the W impurity in a Σ5(001) twist boundary of FCC Ir (solute coverage 1.35 atoms/nm²) was studied in DFT (PBEsol) (remark: the same calculation in r2SCAN missed its lab check), where its energy change on moving the solute from its most stable bulk Ir site to the most stable segregation site (negative if bound) equals -0.21 eV.